{"compound": "gaseous TaO2H", "system": "name: hydridodioxotantalum", "method": "binary-encounter-Bethe (BEB) theory on Hartree-Fock orbitals with an ωB97M-V threshold", "remark": "not checked against measurements; Hartree-Fock's electronic state may differ from DFT's", "σ_ion (total, electron impact, 100 eV) [Å²]": 7.51, "σ_ion (total, electron impact, 200 eV) [Å²]": 6.30, "σ_ion (total, electron impact, 500 eV) [Å²]": 3.88, "σ_ion (total, electron impact, 1000 eV) [Å²]": 2.40}
{"compound": "rutile SnO2", "space_group": "P42/mnm", "system": "Ca on Sn's site, charge -2, no free-carrier scattering, 1e20 defects/cm³, averaged over directions", "method": "r2SCAN + T-matrix and Boltzmann transport", "remark": "this method missed its lab check on dopants that give free carriers; the defect's scattering is probably a little low", "lattice thermal conductivity at 300 K with a boundary scattering length of 20 nm [W/(m K)]": 10.3, "lattice thermal conductivity at 300 K with a boundary scattering length of 100 nm [W/(m K)]": 18.8, "lattice thermal conductivity at 300 K with a boundary scattering length of 1000 nm [W/(m K)]": 29.5}